DFT results

w-indium nitride was studied in MS2 (remark: doubtful: it includes the strain energy of another functional's geometry), where its formation enthalpy equals 0.04 eV/atom. As measured, it has a formation enthalpy of -4.6 kcal/mol, or -0.0997 eV/atom (wurtzite, 298 K).
Within GGA-PBE, orthorhombic titanium monosilicide(1 0 0) surface (Cmmm) (5.4 Å film) (remark: doubtful: it includes the strain energy of another functional's geometry) is found to have a specific surface energy of 1.48 J/m^2.
Within r2SCAN meta-GGA, a neutral missing Sb atom (v_Sb) (site 3 of 3) in a sheet of BiSb3Se4Te2 (20-atom cell) (remark: doubtful) is found to have an electron work function of 5.84 eV.
Within r2SCAN meta-GGA, a Cs-for-K substitution (Cs_K) in orthorhombic KSn2Cl5 (Fmmm) (1 in 4) is found to have a lattice parameter a of 11.42 Å, a b lattice parameter of 11.42 Å, a unit-cell parameter c of 14.34 Å, an average distance from the impurity site to the 10 nearest atoms of 3.544 Å and a per-atom volume change ΔV/V_0 of 3.185 %.
xenotime yttrium phosphate(1 1 0) surface (I41/amd) (9.7 Å film) was studied in r2SCAN+rVV10, where its specific surface energy equals 1.24 J/m^2.
L12 Pd3Au (Pm-3m) was studied in GGA-PBEsol, where its longitudinal sound speed in the polycrystalline material equals 4.371 km/s, its speed of sound (shear waves, polycrystal) equals 1.968 km/s and its Debye temperature (elastic) equals 267.2 K.
orthorhombic bismuth selenide(0 0 1) surface (Pnma) (11.4 Å film) was studied in MS2 (remark: doubtful: it includes the strain energy of another functional's geometry), where its specific surface energy equals 0.25 J/m^2.
Within SevenNet-0 (machine-learned potential), cubic Y3InN4 (Pm-3m) is found to have an average volume per atom of 14.4 Å^3/atom.